Relaxed structures from a DFT study of a Si vacancy near the interface of SiO2 on 4H-SiC(11-20)

They can include metastable forms and reference structures, such as a clean host or a free molecule. Learned potentials proposed many of the starting structures, and made any amorphous part.

A periodic cell (C80H4O57Si105, net moment 2 μB), relaxed in r2SCAN:
246
Lattice="10.6618 0 0 0 10.0772 0 0.455 0.5969 26.1351" pbc="T T T"
C 8.122 2.127 0.521
Si 2.822 0.169 0.624
C 2.842 2.091 0.591
C 6.436 9.533 0.615
Si 8.138 0.225 0.711
Si 4.589 5.201 0.718
C 4.569 7.091 0.659
C 10.068 7.234 0.737
Si 6.36 7.638 0.661
Si 1.038 2.646 0.769
Si 6.349 2.738 0.77
C 0.952 4.543 0.775
C 6.355 4.61 0.813
Si 9.939 5.366 0.779
C 1.103 9.526 0.756
Si 1.192 7.682 0.887
Si 9.042 2.743 2.134
Si 0.145 0.184 2.225
Si 5.467 0.164 2.165
Si 3.718 2.681 2.192
C 3.704 4.564 2.24
C 7.288 7.122 2.221
Si 9.065 7.784 2.231
C 3.693 9.629 2.199
C 9.032 9.671 2.227
C 0.141 2.068 2.264
C 5.484 2.052 2.263
C 9.047 4.634 2.263
Si 1.931 5.175 2.287
Si 7.268 5.237 2.304
Si 3.737 7.725 2.252
C 2.001 7.045 2.371
C 8.16 2.101 3.718
C 6.376 9.63 3.729
Si 2.821 0.178 3.754
Si 8.148 0.208 3.758
C 2.82 2.07 3.751
Si 1.039 2.691 3.798
Si 6.376 2.695 3.788
C 1.039 4.573 3.817
C 6.371 4.586 3.81
Si 4.598 5.21 3.783
Si 9.933 5.227 3.801
C 4.63 7.111 3.778
C 9.934 7.128 3.782
Si 1.055 7.73 3.824
Si 6.397 7.747 3.766
C 1.047 9.62 3.766
Si 0.157 0.178 5.313
Si 5.482 0.179 5.293
C 0.167 2.069 5.335
C 5.489 2.071 5.326
Si 3.713 2.692 5.309
Si 9.052 2.708 5.286
C 3.709 4.582 5.321
C 9.044 4.595 5.325
Si 1.935 5.211 5.341
Si 7.266 5.226 5.328
C 7.271 7.124 5.313
Si 3.717 7.733 5.313
Si 9.044 7.748 5.316
C 3.707 9.621 5.3
C 9.034 9.638 5.299
C 1.939 7.107 5.351
Si 8.144 0.188 6.835
C 8.16 2.08 6.819
C 4.601 7.106 6.847
C 6.364 9.64 6.847
Si 2.824 0.17 6.854
C 2.856 2.065 6.875
Si 1.058 2.69 6.883
Si 6.393 2.711 6.853
C 1.048 4.58 6.875
C 6.379 4.592 6.85
Si 4.601 5.21 6.858
Si 9.937 5.223 6.856
C 9.93 7.121 6.857
Si 1.048 7.735 6.875
Si 6.372 7.743 6.851
C 1.038 9.624 6.858
Si 5.496 0.218 8.413
C 0.151 2.063 8.421
Si 3.755 2.692 8.438
Si 9.028 2.708 8.367
C 3.707 4.569 8.394
C 9.048 4.588 8.378
Si 1.937 5.204 8.412
Si 7.271 5.202 8.379
C 1.936 7.104 8.407
C 7.256 7.104 8.387
Si 3.721 7.717 8.39
Si 9.028 7.741 8.393
C 3.713 9.623 8.394
C 9.004 9.639 8.389
Si 10.792 10.248 8.397
C 5.612 2.161 8.505
C 6.564 2.84 9.564
C 7.951 2.158 9.852
C 6.402 4.382 9.872
C 1.042 4.559 9.946
Si 4.624 5.122 9.929
Si 9.926 5.203 9.921
C 4.609 7.042 9.913
C 9.921 7.101 9.922
Si 1.035 7.715 9.94
Si 6.358 7.719 9.921
C 1.003 9.61 9.935
C 6.32 9.616 9.938
Si 2.787 10.225 9.93
Si 8.063 10.291 9.906
C 2.855 2.037 9.963
Si 1.043 2.676 9.974
Si 8.915 2.7 11.423
C 9.027 4.573 11.446
Si 7.239 5.142 11.439
C 7.252 7.066 11.434
Si 3.689 7.659 11.437
Si 9.022 7.728 11.447
C 8.962 9.635 11.437
Si 5.341 10.239 11.443
C 10.715 2.067 11.492
Si 3.814 2.571 11.549
C 3.739 4.49 11.476
Si 1.947 5.155 11.483
C 1.919 7.054 11.466
C 3.616 9.533 11.469
Si 10.75 10.245 11.468
C 7.967 2.05 12.949
C 4.619 7.015 12.92
Si 6.344 7.727 12.948
C 2.716 1.99 12.956
C 6.361 4.584 13.024
Si 4.582 5.142 13.022
Si 9.933 5.219 12.962
C 9.926 7.104 12.995
Si 1.051 7.716 13.01
C 0.959 9.594 13.007
C 6.245 9.647 12.99
Si 2.727 10.191 13.008
Si 8.024 10.231 12.969
Si 0.983 2.7 13.051
Si 6.201 2.725 13.129
C 1.069 4.596 13.052
Si 8.895 2.726 14.407
Si 3.829 7.659 14.419
C 8.936 9.553 14.449
Si 3.508 2.575 14.502
C 9.008 4.603 14.463
Si 7.264 5.301 14.493
C 2.043 7.188 14.542
C 7.229 7.16 14.504
Si 8.988 7.696 14.519
C 3.688 9.498 14.503
Si 10.648 10.197 14.5
C 10.651 2.017 14.556
C 3.698 4.481 14.614
Si 1.966 5.306 14.611
Si 5.408 10.216 14.615
C 5.3 2.034 14.683
H 8.448 9.925 15.358
H 2.77 2.104 15.689
O 0.925 5.036 15.834
O 6.411 4.967 15.845
O 9.671 6.912 15.842
O 4.735 7.24 15.754
O 3.016 9.46 15.826
O 8.372 2.333 15.932
Si 9.98 5.299 15.907
O 0.512 9.447 15.855
O 6.169 9.449 15.857
O 10.916 2.418 15.963
O 5.375 2.671 16.01
Si 4.95 4.283 16.031
Si 6.27 7.803 15.985
Si 1.738 8.39 15.966
Si 9.605 2.792 16.918
O 9.539 4.411 17.204
O 6.928 7.461 17.435
O 1.616 7.591 17.356
O 4.341 4.677 17.463
O 9.614 2.052 18.32
Si 7.162 8.108 18.918
Si 4.549 4.308 19.014
Si 1.72 7.796 18.952
O 8.607 8.858 18.965
O 5.857 9.048 19.141
O 3.299 8.053 19.195
O 3.994 2.838 19.303
O 6.119 4.339 19.371
O 0.627 8.928 19.355
O 3.732 10.448 19.619
Si 4.405 9.026 19.847
Si 9.296 2.11 19.901
O 3.754 5.345 19.938
O 1.398 6.485 19.857
Si 9.827 9.207 19.998
O 1.712 1.99 20.25
O 7.75 2.452 20.169
O 7.198 7.079 20.157
Si 3.306 1.754 20.251
O 9.674 0.661 20.457
O 10.168 3.203 20.707
Si 6.871 3.704 20.66
Si 2.458 5.715 20.822
Si 0.984 2.978 21.302
O 7.745 4.865 21.346
O 1.737 4.403 21.407
O 9.724 8.4 21.386
O 4.589 8.641 21.405
Si 7.179 6.35 21.602
O 3.717 1.785 21.812
O 5.795 3.258 21.757
O 3.01 6.619 22.054
O 5.658 6.358 22.173
Si 4.412 7.371 22.391
Si 5.004 2.21 22.673
O 8.115 7.004 22.747
O 1.007 2.301 22.785
Si 8.997 8.356 22.821
O 5.915 0.929 22.981
O 8.004 9.585 23.133
Si 7.205 0.671 23.921
O 8.091 2.036 23.927
O 4.432 7.909 23.911
O 10.148 8.287 23.965
O 4.553 2.897 24.051
O 10.058 3.784 24.053
Si 0.873 3.136 24.163
O 2.243 4.019 24.337
O 7.608 4.571 24.435
Si 8.659 3.312 24.745
Si 3.655 3.673 25.127
Si 3.982 8.363 25.382
Si 10.322 8.989 25.404
O 6.492 10.482 25.382
O 4.334 5.103 25.533
Si 7.785 5.806 25.502
O 7.467 7.43 25.465
O 0.989 9.963 25.527
O 3.892 10.002 25.485
O 9.169 10.125 25.525
O 0.778 2.459 25.638
H 6.032 2.891 25.745
O 9.395 5.664 25.678
O 2.494 7.753 25.705
H 1.935 5.536 26.041

A periodic cell (C80H4O57Si105, charge -1, net moment 3 μB), relaxed in r2SCAN:
246
Lattice="10.6618 0 0 0 10.0772 0 0.455 0.5969 26.1351" pbc="T T T"
C 8.104 2.119 0.513
Si 2.804 0.161 0.622
C 2.823 2.083 0.582
C 6.419 9.524 0.611
Si 8.12 0.216 0.71
Si 4.571 5.193 0.719
C 4.552 7.083 0.657
C 10.05 7.227 0.735
Si 6.344 7.629 0.66
Si 1.019 2.639 0.769
Si 6.329 2.73 0.761
C 0.933 4.536 0.774
C 6.337 4.602 0.808
Si 9.92 5.357 0.783
C 1.086 9.519 0.753
Si 1.175 7.674 0.888
Si 9.021 2.734 2.135
Si 0.127 0.176 2.225
Si 5.448 0.155 2.162
C 5.461 2.043 2.243
Si 3.697 2.673 2.186
C 3.685 4.557 2.235
C 7.27 7.113 2.214
Si 9.046 7.776 2.233
C 3.674 9.621 2.192
C 9.014 9.663 2.222
C 0.12 2.06 2.257
C 9.027 4.625 2.261
Si 1.911 5.167 2.289
Si 7.248 5.229 2.306
Si 3.719 7.717 2.253
C 1.982 7.037 2.368
C 2.795 2.064 3.735
C 8.133 2.092 3.708
C 6.356 9.62 3.719
Si 2.802 0.172 3.753
Si 8.127 0.199 3.758
Si 1.013 2.684 3.795
Si 6.351 2.687 3.774
C 1.017 4.566 3.814
C 6.35 4.577 3.804
Si 4.578 5.203 3.785
Si 9.91 5.217 3.807
C 4.611 7.104 3.773
C 9.915 7.119 3.778
Si 1.036 7.724 3.826
Si 6.379 7.737 3.766
C 1.028 9.613 3.76
Si 0.132 0.172 5.312
Si 5.467 0.175 5.292
C 0.125 2.062 5.317
C 5.47 2.067 5.294
Si 3.689 2.684 5.298
Si 9.015 2.696 5.291
C 3.688 4.577 5.315
C 9.018 4.583 5.324
Si 1.914 5.206 5.342
Si 7.241 5.21 5.336
C 1.922 7.103 5.346
C 7.253 7.106 5.302
Si 3.7 7.729 5.315
Si 9.022 7.738 5.317
C 3.689 9.618 5.292
C 9.012 9.628 5.294
Si 2.798 0.174 6.845
Si 8.124 0.175 6.845
C 2.785 2.067 6.827
C 8.129 2.069 6.826
C 4.583 7.101 6.843
C 9.912 7.108 6.848
Si 6.36 7.729 6.846
C 1.018 9.618 6.849
C 6.353 9.61 6.827
Si 1.016 2.69 6.861
Si 6.355 2.694 6.863
C 1.02 4.579 6.867
C 6.354 4.581 6.859
Si 4.58 5.205 6.863
Si 9.908 5.212 6.864
Si 1.025 7.731 6.873
C 5.376 2.006 8.243
C 10.793 2.071 8.395
Si 3.684 2.69 8.39
Si 9 2.697 8.386
C 3.681 4.577 8.392
C 9.021 4.583 8.387
Si 1.91 5.207 8.409
Si 7.242 5.197 8.403
C 1.91 7.103 8.401
C 7.251 7.11 8.372
Si 3.688 7.725 8.384
Si 9.019 7.732 8.387
C 3.677 9.607 8.38
C 9.01 9.614 8.377
Si 5.459 10.254 8.384
Si 10.782 10.256 8.395
C 8.273 2.015 9.922
C 2.78 2.059 9.911
C 1.021 4.577 9.948
C 6.359 4.727 9.938
Si 4.586 5.186 9.932
Si 9.906 5.208 9.928
C 4.576 7.1 9.904
C 9.914 7.105 9.924
Si 1.022 7.733 9.937
Si 6.36 7.717 9.919
C 1.005 9.625 9.936
C 6.34 9.62 9.923
Si 2.789 10.243 9.923
Si 8.112 10.26 9.921
Si 1.005 2.688 9.957
Si 3.668 2.685 11.437
Si 3.696 7.712 11.431
C 10.77 2.087 11.53
Si 8.979 2.697 11.466
C 3.686 4.565 11.469
C 9.032 4.583 11.468
Si 1.923 5.209 11.484
Si 7.25 5.192 11.468
C 1.919 7.103 11.467
C 7.279 7.108 11.458
Si 9.042 7.737 11.467
C 3.671 9.596 11.46
C 9.001 9.617 11.463
Si 5.443 10.259 11.463
Si 10.771 10.265 11.481
C 5.348 2.005 11.667
C 2.72 2.039 12.932
C 4.645 7.035 12.907
C 8.079 2.046 13.012
C 6.375 4.573 13.035
Si 4.595 5.156 13.008
Si 9.944 5.232 12.978
C 9.949 7.113 13.015
Si 1.066 7.746 13.017
Si 6.383 7.737 12.961
C 0.994 9.622 13.02
C 6.306 9.619 13.003
Si 2.764 10.238 12.992
Si 8.078 10.226 12.992
Si 1.01 2.727 13.077
Si 6.328 2.692 13.059
C 1.075 4.625 13.063
Si 3.563 2.592 14.45
Si 3.855 7.681 14.402
Si 8.965 2.73 14.453
C 9.032 4.611 14.493
Si 7.279 5.298 14.507
C 2.071 7.208 14.541
C 7.258 7.157 14.517
Si 9.016 7.704 14.536
C 3.721 9.523 14.488
C 8.984 9.558 14.479
Si 10.692 10.218 14.521
C 5.353 2.048 14.613
C 10.709 2.037 14.604
C 3.72 4.499 14.603
Si 1.988 5.326 14.607
Si 5.449 10.227 14.587
H 8.49 9.937 15.382
H 2.853 2.091 15.644
O 4.752 7.262 15.746
O 0.957 5.059 15.842
O 3.056 9.481 15.818
O 5.444 2.687 15.941
O 6.429 4.997 15.875
Si 10.011 5.316 15.923
O 9.697 6.927 15.869
O 0.556 9.469 15.88
O 6.192 9.465 15.854
O 8.437 2.346 15.983
O 0.329 2.429 16.017
Si 4.977 4.285 16.004
Si 6.289 7.819 15.976
Si 1.781 8.41 15.96
Si 9.672 2.811 16.953
O 9.598 4.431 17.237
O 4.347 4.64 17.444
O 6.928 7.482 17.442
O 1.658 7.609 17.355
O 9.665 2.07 18.358
Si 1.731 7.793 18.949
Si 7.162 8.123 18.918
Si 4.552 4.286 18.993
O 8.608 8.873 18.979
O 3.311 8.03 19.227
O 5.86 9.065 19.16
O 4.003 2.815 19.292
O 6.12 4.323 19.366
O 0.635 8.92 19.364
O 3.702 10.43 19.623
O 1.399 6.473 19.841
Si 9.308 2.111 19.925
O 3.751 5.318 19.92
Si 4.407 9.025 19.859
Si 9.835 9.208 20.005
Si 3.299 1.747 20.244
O 1.708 2.001 20.249
O 7.757 2.445 20.178
O 7.194 7.085 20.154
O 9.687 0.659 20.479
O 10.162 3.206 20.748
Si 6.87 3.697 20.657
Si 2.463 5.707 20.805
Si 0.988 2.981 21.314
O 7.739 4.865 21.338
O 1.741 4.405 21.413
O 9.726 8.393 21.389
O 4.595 8.652 21.42
Si 7.174 6.351 21.594
O 3.716 1.781 21.803
O 5.795 3.256 21.758
O 3.013 6.62 22.032
O 5.654 6.357 22.167
Si 4.409 7.371 22.391
Si 4.997 2.209 22.671
O 8.109 7.001 22.741
O 1.016 2.296 22.791
Si 8.989 8.352 22.82
O 5.906 0.927 22.979
O 7.994 9.582 23.123
Si 7.197 0.666 23.92
O 8.082 2.031 23.919
O 4.416 7.896 23.913
O 4.531 2.897 24.041
O 10.045 3.775 24.043
O 10.136 8.281 23.966
Si 0.861 3.134 24.166
O 2.227 4.023 24.337
O 7.597 4.566 24.428
Si 8.647 3.307 24.746
Si 3.639 3.668 25.128
Si 3.966 8.354 25.385
Si 10.304 8.982 25.408
O 6.478 10.475 25.375
O 4.32 5.098 25.528
Si 7.769 5.798 25.503
O 7.449 7.422 25.459
O 0.969 9.959 25.523
O 3.874 9.994 25.479
O 9.149 10.117 25.519
O 0.761 2.454 25.634
H 6.021 2.893 25.725
O 9.38 5.655 25.675
O 2.475 7.747 25.7
H 1.916 5.531 26.04

A periodic cell (C80H4O57Si105, charge -1, net moment 1 μB), relaxed in r2SCAN:
246
Lattice="10.6618 0 0 0 10.0772 0 0.455 0.5969 26.1351" pbc="T T T"
C 8.119 2.124 0.521
Si 2.82 0.165 0.628
C 2.839 2.087 0.59
C 6.433 9.53 0.617
Si 8.135 0.22 0.714
Si 4.586 5.197 0.723
C 4.567 7.087 0.66
C 10.065 7.231 0.736
Si 6.358 7.634 0.665
Si 1.035 2.641 0.771
Si 6.345 2.734 0.774
C 0.949 4.539 0.776
C 6.352 4.606 0.814
Si 9.936 5.361 0.784
C 1.101 9.522 0.756
Si 1.19 7.678 0.889
Si 9.039 2.738 2.139
Si 0.142 0.179 2.229
Si 5.464 0.159 2.169
Si 3.715 2.676 2.196
C 3.701 4.56 2.24
C 7.285 7.117 2.22
Si 9.063 7.78 2.235
C 3.69 9.625 2.198
C 9.03 9.667 2.226
C 5.48 2.047 2.261
C 0.138 2.063 2.263
C 9.044 4.63 2.264
Si 1.928 5.169 2.291
Si 7.265 5.233 2.309
Si 3.735 7.72 2.256
C 1.998 7.04 2.37
C 2.816 2.065 3.749
C 8.156 2.096 3.717
C 6.372 9.625 3.727
Si 2.818 0.173 3.759
Si 8.145 0.203 3.762
Si 1.036 2.686 3.803
Si 6.372 2.69 3.793
C 1.036 4.568 3.817
C 6.368 4.58 3.809
Si 4.595 5.205 3.789
Si 9.93 5.221 3.806
C 4.627 7.105 3.777
C 9.931 7.123 3.78
Si 1.053 7.725 3.829
Si 6.395 7.742 3.77
C 1.044 9.615 3.765
Si 0.153 0.172 5.318
Si 5.478 0.173 5.298
C 0.163 2.064 5.333
C 5.485 2.065 5.324
Si 3.708 2.686 5.316
Si 9.048 2.702 5.292
C 3.707 4.576 5.319
C 9.041 4.59 5.325
Si 1.933 5.204 5.347
Si 7.263 5.221 5.334
C 1.936 7.101 5.349
C 7.268 7.118 5.311
Si 3.714 7.727 5.319
Si 9.041 7.743 5.321
C 3.702 9.616 5.298
C 9.031 9.632 5.297
Si 8.137 0.182 6.839
C 8.155 2.075 6.817
C 6.376 4.586 6.85
C 4.598 7.098 6.844
C 6.359 9.634 6.842
Si 2.821 0.166 6.862
C 2.853 2.059 6.872
Si 1.056 2.682 6.89
Si 6.388 2.705 6.86
C 1.046 4.573 6.874
Si 4.597 5.202 6.865
Si 9.935 5.216 6.863
C 9.927 7.115 6.855
Si 1.045 7.73 6.881
Si 6.368 7.737 6.856
C 1.034 9.617 6.856
Si 5.491 0.212 8.42
C 10.807 2.056 8.419
Si 9.027 2.701 8.372
C 3.706 4.56 8.393
C 9.047 4.582 8.377
Si 1.938 5.195 8.419
Si 7.27 5.196 8.386
C 1.933 7.097 8.405
C 7.253 7.095 8.384
Si 3.719 7.711 8.396
Si 9.022 7.736 8.396
C 3.709 9.614 8.391
C 8.997 9.634 8.385
Si 10.785 10.243 8.402
C 5.609 2.157 8.503
Si 3.744 2.68 8.459
C 6.565 2.838 9.56
C 7.949 2.155 9.852
C 6.404 4.379 9.873
C 1.042 4.548 9.942
Si 4.621 5.113 9.938
Si 9.93 5.197 9.925
C 4.608 7.032 9.907
C 9.917 7.096 9.919
Si 1.032 7.706 9.944
Si 6.352 7.721 9.921
C 0.994 9.601 9.931
C 6.313 9.602 9.928
Si 2.779 10.228 9.936
Si 8.048 10.286 9.908
C 2.854 2.029 9.966
Si 1.062 2.663 9.977
Si 8.91 2.699 11.432
C 9.029 4.574 11.446
C 7.249 7.074 11.432
Si 3.678 7.646 11.433
Si 9.017 7.732 11.447
C 8.954 9.639 11.434
Si 5.282 10.289 11.406
C 10.718 2.064 11.49
C 3.757 4.47 11.469
Si 1.969 5.129 11.478
Si 7.24 5.15 11.451
C 1.912 7.03 11.461
C 3.589 9.489 11.458
Si 10.746 10.244 11.467
Si 4.011 2.489 11.596
C 2.757 1.974 12.948
C 7.947 2.07 12.948
C 4.616 7.017 12.915
Si 6.332 7.754 12.941
Si 1.018 2.689 13.039
C 1.081 4.587 13.049
C 6.383 4.628 13.04
Si 4.595 5.139 13.009
Si 9.943 5.216 12.959
C 9.925 7.104 12.993
Si 1.052 7.712 13
C 0.958 9.589 13.003
C 6.22 9.674 12.974
Si 2.733 10.183 12.996
Si 8 10.253 12.959
Si 6.144 2.77 13.141
Si 8.892 2.731 14.392
Si 3.835 7.665 14.412
C 8.93 9.567 14.434
C 10.659 2.021 14.543
Si 3.528 2.574 14.499
C 9.016 4.611 14.464
Si 7.271 5.323 14.493
C 2.047 7.19 14.536
C 7.23 7.182 14.504
Si 8.987 7.709 14.511
C 3.695 9.502 14.502
Si 10.644 10.202 14.486
C 3.711 4.485 14.614
Si 1.979 5.303 14.603
Si 5.411 10.242 14.614
C 5.319 2.062 14.742
H 8.444 9.935 15.345
H 2.764 2.132 15.684
O 0.936 5.047 15.832
O 6.42 4.973 15.847
O 9.673 6.921 15.839
O 4.737 7.249 15.755
O 0.501 9.445 15.847
O 3.008 9.469 15.822
O 8.384 2.338 15.928
Si 9.99 5.308 15.896
Si 1.735 8.396 15.948
O 6.168 9.464 15.861
O 10.929 2.421 15.955
Si 4.958 4.29 16.036
Si 6.27 7.821 15.973
O 5.362 2.677 16.092
Si 9.619 2.802 16.899
O 9.556 4.42 17.201
O 6.923 7.476 17.434
O 1.616 7.604 17.35
O 4.347 4.725 17.466
O 9.625 2.065 18.311
Si 1.723 7.806 18.939
Si 7.162 8.121 18.908
Si 4.553 4.328 19.004
O 8.607 8.871 18.969
O 3.301 8.066 19.198
O 5.863 9.064 19.152
O 3.993 2.858 19.293
O 6.121 4.348 19.377
O 0.632 8.937 19.358
O 3.736 10.462 19.621
Si 4.407 9.039 19.845
Si 9.303 2.123 19.886
O 1.404 6.497 19.852
O 3.763 5.353 19.951
Si 9.831 9.22 19.994
Si 3.311 1.773 20.241
O 1.717 2.004 20.247
O 7.757 2.462 20.165
O 7.199 7.091 20.152
O 9.681 0.675 20.452
O 10.17 3.215 20.703
Si 6.878 3.712 20.657
Si 2.461 5.727 20.819
Si 0.986 2.991 21.298
O 7.749 4.876 21.343
O 1.735 4.418 21.409
O 9.727 8.417 21.386
O 4.584 8.654 21.407
Si 7.179 6.362 21.593
O 3.723 1.806 21.803
O 5.815 3.263 21.766
O 3.008 6.63 22.056
O 5.66 6.371 22.169
Si 4.411 7.382 22.389
Si 5.008 2.219 22.672
O 8.117 7.013 22.74
O 1.008 2.311 22.78
Si 8.997 8.364 22.818
O 5.909 0.932 22.984
O 8.001 9.59 23.132
Si 7.201 0.673 23.924
O 8.088 2.037 23.928
O 4.431 7.913 23.912
O 4.55 2.902 24.049
O 10.145 8.29 23.964
O 10.055 3.782 24.053
Si 0.872 3.138 24.162
O 2.242 4.021 24.336
O 7.607 4.571 24.435
Si 8.657 3.311 24.75
Si 3.653 3.672 25.131
Si 3.981 8.361 25.385
Si 10.319 8.986 25.407
O 6.489 10.48 25.382
O 4.331 5.103 25.533
Si 7.782 5.803 25.507
O 7.463 7.427 25.465
O 0.985 9.962 25.526
O 3.889 10 25.485
O 9.165 10.122 25.525
O 0.778 2.457 25.634
H 6.031 2.891 25.744
O 9.393 5.661 25.679
O 2.491 7.752 25.703
H 1.932 5.534 26.042

A periodic cell (C80H4O57Si105), relaxed in r2SCAN:
246
Lattice="10.6618 0 0 0 10.0772 0 0.455 0.5969 26.1351" pbc="T T T"
C 8.118 2.13 0.525
Si 2.819 0.172 0.626
C 2.84 2.094 0.593
C 6.432 9.537 0.62
Si 8.134 0.228 0.715
Si 4.586 5.204 0.721
C 4.565 7.094 0.661
C 10.063 7.238 0.74
Si 6.357 7.641 0.665
Si 1.035 2.65 0.773
Si 6.346 2.741 0.777
C 0.948 4.546 0.778
C 6.351 4.613 0.817
Si 9.936 5.369 0.783
C 1.1 9.53 0.758
Si 1.188 7.686 0.889
Si 9.038 2.747 2.138
Si 0.141 0.188 2.228
Si 5.463 0.168 2.171
Si 3.715 2.685 2.195
C 3.701 4.568 2.243
C 7.284 7.126 2.224
Si 9.061 7.788 2.235
C 3.689 9.633 2.201
C 9.028 9.675 2.231
C 0.138 2.072 2.268
C 5.48 2.056 2.271
C 9.043 4.638 2.267
Si 1.928 5.178 2.289
Si 7.265 5.241 2.308
Si 3.734 7.729 2.254
C 1.997 7.049 2.373
C 8.156 2.106 3.724
C 6.371 9.636 3.735
Si 2.817 0.182 3.757
Si 8.144 0.212 3.763
C 2.816 2.074 3.754
Si 1.035 2.695 3.801
Si 6.373 2.7 3.798
C 1.035 4.577 3.819
C 6.368 4.591 3.814
Si 4.595 5.215 3.786
Si 9.929 5.231 3.804
C 4.626 7.115 3.78
C 9.93 7.132 3.785
Si 1.051 7.734 3.827
Si 6.393 7.752 3.77
C 1.043 9.624 3.769
Si 0.152 0.181 5.316
Si 5.478 0.186 5.302
C 0.162 2.073 5.337
C 5.486 2.078 5.341
Si 3.71 2.697 5.312
Si 9.046 2.712 5.292
C 3.706 4.586 5.322
C 9.04 4.6 5.328
Si 1.933 5.215 5.342
Si 7.262 5.232 5.332
C 7.267 7.13 5.317
Si 3.713 7.737 5.315
Si 9.04 7.753 5.319
C 3.703 9.626 5.302
C 9.029 9.642 5.304
C 1.936 7.111 5.352
Si 8.137 0.193 6.841
C 8.153 2.085 6.827
C 4.598 7.11 6.848
Si 2.82 0.173 6.856
C 2.856 2.068 6.876
Si 1.055 2.692 6.883
Si 6.392 2.722 6.877
C 1.047 4.582 6.875
C 6.375 4.6 6.855
Si 4.598 5.215 6.858
Si 9.936 5.228 6.858
C 9.927 7.127 6.859
Si 1.045 7.738 6.876
Si 6.367 7.753 6.855
C 1.033 9.627 6.861
C 6.355 9.651 6.857
Si 5.489 0.23 8.432
C 10.801 2.064 8.416
Si 3.751 2.696 8.44
Si 9.018 2.72 8.37
C 3.707 4.571 8.396
C 9.048 4.597 8.377
Si 1.936 5.204 8.412
Si 7.274 5.213 8.377
C 1.934 7.103 8.406
C 7.253 7.119 8.389
Si 3.719 7.716 8.39
Si 9.024 7.749 8.395
C 3.709 9.622 8.395
C 8.995 9.647 8.396
Si 10.783 10.25 8.397
C 5.608 2.17 8.555
C 6.604 2.888 9.538
Si 8.053 0.227 9.917
C 2.82 2.027 9.935
C 7.948 2.173 9.864
C 6.419 4.397 9.859
C 1.04 4.556 9.941
Si 4.632 5.121 9.93
Si 9.927 5.207 9.919
C 4.61 7.04 9.913
C 9.919 7.102 9.921
Si 1.032 7.707 9.939
Si 6.355 7.73 9.924
C 0.994 9.602 9.934
Si 2.772 10.212 9.923
Si 1.025 2.675 9.961
C 6.309 9.633 9.954
Si 8.933 2.702 11.419
C 9.031 4.575 11.445
Si 7.244 5.156 11.429
C 7.256 7.073 11.432
Si 3.684 7.647 11.433
Si 9.025 7.729 11.447
C 8.961 9.633 11.437
C 10.721 2.062 11.488
Si 3.78 2.514 11.491
C 3.748 4.452 11.466
Si 1.953 5.135 11.476
C 1.918 7.036 11.463
C 3.595 9.512 11.466
Si 10.748 10.24 11.467
Si 5.296 10.267 11.456
C 2.72 1.977 12.941
C 4.623 6.999 12.913
Si 6.345 7.727 12.941
C 8.016 2.042 12.952
Si 0.99 2.693 13.047
C 1.074 4.586 13.047
C 6.374 4.574 13.011
Si 4.588 5.123 13.007
Si 9.94 5.217 12.959
C 9.928 7.101 12.995
Si 1.053 7.707 13.006
C 0.954 9.585 13.007
C 6.24 9.649 12.982
Si 2.719 10.177 13.006
Si 8.029 10.222 12.967
Si 6.301 2.732 13.137
Si 8.922 2.725 14.414
Si 3.833 7.648 14.413
Si 3.52 2.568 14.474
C 9.019 4.6 14.462
Si 7.274 5.298 14.485
C 2.047 7.179 14.537
C 7.231 7.158 14.498
Si 8.991 7.691 14.518
C 3.688 9.49 14.499
C 8.936 9.549 14.451
Si 10.65 10.189 14.502
C 5.31 2.024 14.634
C 10.671 2.009 14.564
C 3.704 4.471 14.6
Si 1.971 5.298 14.603
Si 5.411 10.205 14.601
H 8.445 9.919 15.359
H 2.804 2.083 15.67
O 4.738 7.232 15.749
O 0.934 5.03 15.828
O 6.416 4.974 15.836
O 9.675 6.907 15.842
O 3.02 9.447 15.823
O 8.397 2.327 15.937
Si 9.989 5.296 15.906
O 0.515 9.435 15.853
O 6.167 9.445 15.85
O 0.28 2.409 15.971
O 5.409 2.67 15.952
Si 4.96 4.278 16.011
Si 6.273 7.799 15.981
Si 1.742 8.378 15.964
Si 9.627 2.787 16.923
O 9.556 4.407 17.204
O 4.35 4.648 17.447
O 6.932 7.459 17.43
O 1.618 7.581 17.355
O 9.628 2.051 18.327
Si 7.162 8.102 18.916
Si 4.548 4.305 19.006
Si 1.715 7.794 18.951
O 8.603 8.858 18.968
O 5.856 9.037 19.138
O 3.291 8.066 19.198
O 3.964 2.851 19.308
O 6.118 4.322 19.367
O 0.62 8.924 19.351
O 3.757 10.458 19.619
Si 4.407 9.026 19.848
Si 9.301 2.109 19.907
O 3.764 5.364 19.914
O 1.399 6.483 19.857
Si 9.824 9.205 20
O 7.754 2.449 20.172
O 7.199 7.072 20.154
Si 3.303 1.751 20.257
O 1.706 1.962 20.261
O 9.674 0.659 20.462
O 10.172 3.203 20.712
Si 6.871 3.699 20.66
Si 2.468 5.711 20.811
Si 0.99 2.97 21.304
O 7.742 4.862 21.345
O 1.76 4.387 21.388
O 9.722 8.399 21.389
O 4.588 8.64 21.406
Si 7.179 6.348 21.602
O 3.715 1.785 21.818
O 5.794 3.256 21.757
O 3.014 6.611 22.049
O 5.66 6.358 22.175
Si 4.411 7.369 22.392
Si 5.002 2.211 22.678
O 8.115 7.004 22.747
O 1.008 2.306 22.791
Si 8.995 8.356 22.824
O 5.912 0.93 22.986
O 8.001 9.586 23.136
Si 7.203 0.672 23.926
O 8.089 2.037 23.931
O 4.424 7.908 23.912
O 10.145 8.289 23.968
O 4.551 2.901 24.054
O 10.054 3.786 24.056
Si 0.87 3.14 24.168
O 2.24 4.024 24.339
O 7.604 4.573 24.439
Si 8.655 3.314 24.75
Si 3.653 3.677 25.13
Si 3.978 8.365 25.384
Si 10.318 8.992 25.407
O 6.489 10.485 25.386
O 4.332 5.107 25.535
Si 7.782 5.808 25.506
O 7.463 7.433 25.469
O 0.985 9.967 25.529
O 3.888 10.004 25.487
O 9.165 10.128 25.529
O 0.775 2.463 25.642
O 9.392 5.667 25.68
O 2.489 7.756 25.707
H 6.027 2.893 25.754
H 1.931 5.539 26.043
